Computed values

With r2SCAN, we obtain for the 119Sn Mössbauer spectrum of Nb2NiRuSn2 in I-42d a Sn isomer shift δ (vs. CaSnO<sub>3</sub> or SnO<sub>2</sub>) of 1.47 mm/s, a quadrupole splitting ΔE<sub>Q</sub> of Sn of 0.28 mm/s, a V<sub>zz</sub> at the Sn nucleus of 2.93 ×10²¹ V/m² and an electric field gradient asymmetry η at the tin nucleus of 0.98.
With r²SCAN+rVV10, we obtain for the 119Sn Mössbauer spectrum of MnSn2O2Br2 in C2/m a Sn isomer shift δ (vs. CaSnO<sub>3</sub> or SnO<sub>2</sub>) of 3.36 mm/s, a quadrupole splitting ΔE<sub>Q</sub> of Sn of 1.96 mm/s, a V<sub>zz</sub> at the Sn nucleus of -22.7 ×10²¹ V/m² and an electric field gradient asymmetry η at the tin nucleus of 0.50.
With r2SCAN, we obtain for the 119Sn Mössbauer spectrum of Sn<sub>2</sub>Pd<sub>4</sub>Sr in I4/mcm a Sn isomer shift δ (vs. CaSnO<sub>3</sub> or SnO<sub>2</sub>) of 1.63 mm/s, a quadrupole splitting ΔE<sub>Q</sub> of Sn of -0.80 mm/s, a V<sub>zz</sub> at the Sn nucleus of 8.66 ×10²¹ V/m² and an electric field gradient asymmetry η at the tin nucleus of 0.88.
Calculations on the 119Sn Mössbauer spectrum of Ta5GaSn2 in I4/mcm with r2SCAN yield a Sn isomer shift δ (vs. CaSnO<sub>3</sub> or SnO<sub>2</sub>) of 1.44 mm/s, a quadrupole splitting ΔE<sub>Q</sub> of Sn of -1.02 mm/s, a V<sub>zz</sub> at the Sn nucleus of 12.3 ×10²¹ V/m² and an electric field gradient asymmetry η at the tin nucleus of 0.10.
With r²SCAN+rVV10, we obtain for the 119Sn Mössbauer spectrum of Bi<sub>3</sub>SnPt<sub>2</sub> in Pm a Sn isomer shift δ (vs. CaSnO<sub>3</sub> or SnO<sub>2</sub>) of 2.07 mm/s, a quadrupole splitting ΔE<sub>Q</sub> of Sn of 1.04 mm/s, a V<sub>zz</sub> at the Sn nucleus of -11.4 ×10²¹ V/m² and an electric field gradient asymmetry η at the tin nucleus of 0.79.
Calculations on the 119Sn Mössbauer spectrum of SnGa<sub>2</sub>Pt<sub>8</sub> in C2/m with r2SCAN yield a Sn isomer shift δ (vs. CaSnO<sub>3</sub> or SnO<sub>2</sub>) of 1.35 mm/s, a quadrupole splitting ΔE<sub>Q</sub> of Sn of 1.28 mm/s, a V<sub>zz</sub> at the Sn nucleus of -14.3 ×10²¹ V/m² and an electric field gradient asymmetry η at the tin nucleus of 0.70.
Calculations on the 119Sn Mössbauer spectrum of Y4Al3Sn in Pmm2 with r2SCAN yield a Sn isomer shift δ (vs. CaSnO<sub>3</sub> or SnO<sub>2</sub>) of 1.75 mm/s, a quadrupole splitting ΔE<sub>Q</sub> of Sn of 0.54 mm/s, a V<sub>zz</sub> at the Sn nucleus of -6.50 ×10²¹ V/m² and an electric field gradient asymmetry η at the tin nucleus of 0.00.
Calculations on the 119Sn Mössbauer spectrum of SnTi<sub>4</sub>Te<sub>8</sub> in R-3m with r²SCAN+rVV10 yield a Sn isomer shift δ (vs. CaSnO<sub>3</sub> or SnO<sub>2</sub>) of 3.47 mm/s, a quadrupole splitting ΔE<sub>Q</sub> of Sn of 0.17 mm/s, a V<sub>zz</sub> at the Sn nucleus of -2.06 ×10²¹ V/m² and an electric field gradient asymmetry η at the tin nucleus of 0.00.
With r²SCAN+rVV10, we obtain for the 119Sn Mössbauer spectrum of Sn<sub>2</sub>Ca<sub>5</sub>Te<sub>2</sub> in Cmce a Sn isomer shift δ (vs. CaSnO<sub>3</sub> or SnO<sub>2</sub>) of 1.82 mm/s, a quadrupole splitting ΔE<sub>Q</sub> of Sn of -1.88 mm/s, a V<sub>zz</sub> at the Sn nucleus of 22.7 ×10²¹ V/m² and an electric field gradient asymmetry η at the tin nucleus of 0.07.
With r2SCAN, we obtain for the 119Sn Mössbauer spectrum of CsSnBO3 in P213 a Sn isomer shift δ (vs. CaSnO<sub>3</sub> or SnO<sub>2</sub>) of 2.47 mm/s, a quadrupole splitting ΔE<sub>Q</sub> of Sn of 2.17 mm/s, a V<sub>zz</sub> at the Sn nucleus of -26.2 ×10²¹ V/m² and an electric field gradient asymmetry η at the tin nucleus of 0.00.
With r2SCAN, we obtain for the 119Sn Mössbauer spectrum of SnIrTi<sub>6</sub> in Pm-3 a Sn isomer shift δ (vs. CaSnO<sub>3</sub> or SnO<sub>2</sub>) of 1.59 mm/s, a quadrupole splitting ΔE<sub>Q</sub> of Sn of -0.01 mm/s, a V<sub>zz</sub> at the Sn nucleus of 0.061 ×10²¹ V/m² and an electric field gradient asymmetry η at the tin nucleus of 0.00.
With r2SCAN, we obtain for the 119Sn Mössbauer spectrum of SnRhZr in P-62m a Sn isomer shift δ (vs. CaSnO<sub>3</sub> or SnO<sub>2</sub>) of 1.50 mm/s, a quadrupole splitting ΔE<sub>Q</sub> of Sn of 0.41 mm/s, a V<sub>zz</sub> at the Sn nucleus of -4.87 ×10²¹ V/m² and an electric field gradient asymmetry η at the tin nucleus of 0.36.
Calculations on the 119Sn Mössbauer spectrum of CaSn3Br8 in R-3m with r²SCAN+rVV10 yield a Sn isomer shift δ (vs. CaSnO<sub>3</sub> or SnO<sub>2</sub>) of 4.26 mm/s, a quadrupole splitting ΔE<sub>Q</sub> of Sn of -0.19 mm/s, a V<sub>zz</sub> at the Sn nucleus of 2.33 ×10²¹ V/m² and an electric field gradient asymmetry η at the tin nucleus of 0.08.
With r2SCAN, we obtain for the 119Sn Mössbauer spectrum of Sn<sub>2</sub>Ag<sub>2</sub>Sr in I4/mmm a Sn isomer shift δ (vs. CaSnO<sub>3</sub> or SnO<sub>2</sub>) of 2.26 mm/s, a quadrupole splitting ΔE<sub>Q</sub> of Sn of 1.06 mm/s, a V<sub>zz</sub> at the Sn nucleus of -12.8 ×10²¹ V/m² and an electric field gradient asymmetry η at the tin nucleus of 0.00.
Calculations on the 119Sn Mössbauer spectrum of K2SnAsH in P21/m with r²SCAN+rVV10 yield a Sn isomer shift δ (vs. CaSnO<sub>3</sub> or SnO<sub>2</sub>) of 2.17 mm/s, a quadrupole splitting ΔE<sub>Q</sub> of Sn of 1.53 mm/s, a V<sub>zz</sub> at the Sn nucleus of -18.3 ×10²¹ V/m² and an electric field gradient asymmetry η at the tin nucleus of 0.18.
With r2SCAN, we obtain for the 119Sn Mössbauer spectrum of Sn<sub>2</sub>FeBaF<sub>8</sub> in P-1 a Sn isomer shift δ (vs. CaSnO<sub>3</sub> or SnO<sub>2</sub>) of 3.36 mm/s, a quadrupole splitting ΔE<sub>Q</sub> of Sn of 1.72 mm/s, a V<sub>zz</sub> at the Sn nucleus of -20.6 ×10²¹ V/m² and an electric field gradient asymmetry η at the tin nucleus of 0.23.